DFT results

Q: What does r²SCAN give for tetragonal IrNSnSr2 [P4/mmm]?
A: The ε2^inter(3 eV) is 5.8 and the ε2^inter(5 eV) is 4.5.

Task: estimate the r²SCAN result for rhombohedral F6SnYb [R-3].
Answer: volume 18 Å³/atom

Q: What does r²SCAN give for Sr3In4Sn2 [C2/m]?
A: The ε2^inter(0.5 eV) is 13, the ε2^inter(0.75 eV) is 11, the ε2^inter(1 eV) is 12, the ε2^inter(1.25 eV) is 20, the ε2^inter(1.5 eV) is 30 and the ε2^inter(2 eV) is 28.

Q: What does r²SCAN give for tetragonal F5ORb2TlZr [I4mm]?
A: The closest Zr–O contact distance is 1.89 Å, the closest Zr–F contact distance is 2.06 Å, the closest Tl–O contact distance is 2.53 Å and the closest Rb–F contact distance is 3.14 Å.

Q: What does r²SCAN give for cubic Ni8RhS8 [Fm-3m]?
A: The mean Bader effective charge QB of Ni is 0.51 e, the mean Bader effective charge QB of Rh is 0.54 e and the mean Bader effective charge QB of S is -0.58 e.

Task: estimate the HSE result for hexagonal Ca4Na3O15P3Te [P63].
Answer: computed Eg 6.3 eV

Q: What does r²SCAN give for tetragonal AuMg3Pd2 [P4/mmm]?
A: The ε2^inter(3 eV) is 5.6 and the ε2^inter(5 eV) is 3.0.

Q: What does r²SCAN give for tetragonal Br2EuH2Sr [P4mm]?
A: The saturation magnetisation μ_0M_s is 0.64 T.

Task: estimate the r2SCAN+U result for cubic AlMnO6Sr2 [Fm-3m].
Answer: ε2^inter(0.5 eV) 10, ε2^inter(0.75 eV) 2.1, ε2^inter(1 eV) 0.65, ε2^inter(1.25 eV) 0.23, ε2^inter(1.5 eV) 0.11 and ε2^inter(2 eV) 0.08

Q: What does HSE give for Ba4SrIr3O12 [C2/m]?
A: The size of the largest magnetic moment inside any iridium atomic sphere is 0.93 μ_B and the size of the largest magnetic moment inside any oxygen atomic sphere is 0.22 μ_B.

Task: estimate the r²SCAN result for tetragonal Ag3Al4Ca2In [P-4m2].
Answer: C11 97.7 GPa, C12 39.7 GPa, C13 59.4 GPa, C33 90.7 GPa, C44 29.0 GPa and C66 29.2 GPa

Task: estimate the r²SCAN result for triclinic BaO8RhS2 [P-1].
Answer: Curie-Weiss temperature θCW -0.47 K

Task: estimate the r²SCAN result for tetragonal Ag4Sc3Y [P4/mmm].
Answer: volume-normalized absorption cross section of a small nanosphere in water (400–700 nm) 29 μm²/μm³ and volume-normalized absorption cross section of a small nanosphere in water (700–1350 nm) 9.5 μm²/μm³

Task: estimate the r²SCAN result for orthorhombic CGeTi3 [Cmcm].
Answer: ε2^inter(0.5 eV) 39, ε2^inter(0.75 eV) 20, ε2^inter(1 eV) 19, ε2^inter(1.25 eV) 21, ε2^inter(1.5 eV) 20 and ε2^inter(2 eV) 16

Task: estimate the r²SCAN result for orthorhombic FeNi9Y2 [Cmmm] (remark: metallic, and in good metals electrons carry most of the heat).
Answer: bulk/shear modulus ratio 2.11, P-wave velocity VP 5.77 km s⁻¹, transverse sound velocity 3.11 km s⁻¹, average sound velocity 3.47 km s⁻¹, ΘD 435 K and theoretical minimum κL 1.2 W/(m K)

Task: estimate the r²SCAN result for Sc12Co6Ga [Im-3] (remark: metallic, and in good metals electrons carry most of the heat).
Answer: bulk/shear modulus ratio 1.87, P-wave velocity VP 5.39 km s⁻¹, transverse sound velocity 3.01 km s⁻¹, average sound velocity 3.35 km s⁻¹, ΘD 376 K and theoretical minimum κL 0.90 W/(m K)

Task: estimate the r²SCAN result for orthorhombic lutetium vanadate [Cmcm].
Answer: number of 2p electrons per oxygen atom in filled states 4.8 and occupied O 2p band center relative to the valence band maximum -1.99 eV

Task: estimate the r²SCAN result for rhombohedral Ir3K4RhSe8 [R-3m].
Answer: mean Bader effective charge QB of K 0.78 e, mean Bader effective charge QB of Rh 0.34 e, mean Bader effective charge QB of Ir 0.25 e and mean Bader effective charge QB of Se -0.53 e

Task: estimate the r²SCAN result for hexagonal IrMg3Pd2Sn3 [P-62m].
Answer: unscreened free-electron (Drude) plasma energy 4.37 eV, lowest bare plasma energy over all polarisations 4.19 eV, lowest plasmon frequency 12.61 eV, −ε1/ε2 at 633 nm 0.36, solar-weighted absorptance of an optically thick sample 39 % and light transmittance τv of a 10 nm layer 30 %

Task: estimate the r²SCAN result for rhombohedral Bi6O12Ta [R-3].
Answer: ε2^inter(3 eV) 0.20 and ε2^inter(5 eV) 8.6

Q: What does r²SCAN give for hexagonal Ga2Mg6Pt [P-62m]?
A: The Fermi-level density of states is 0.35 per eV per atom.

Task: estimate the r2SCAN+rVV10 result for triclinic C12H9ClN2S [P-1].
Answer: electron DOS mass mde 6.3 mₑ, effective density of states for electrons at T = 300 K 4e+20 cm^-3, splitting between the lowest and second-lowest conduction bands 0.06 eV, mh* 7.7 mₑ, DOS effective mass m*_DOS (holes) 8.3 mₑ and effective valence band density of states (300 K) 6e+20 cm^-3

Task: estimate the r²SCAN result for Sc5Pd2As [I4/mcm].
Answer: mean Bader effective charge QB of Sc 1.36 e, mean Bader effective charge QB of Pd -2.16 e and mean Bader effective charge QB of As -2.22 e

Q: What does r2SCAN+rVV10 give for tetragonal BaGeRu [P4/nmm]?
A: The L* value is 70, the CIE 1976 a* coordinate is -3, the b* (CIELAB color) is 2 and the C* (CIELAB color) is 4.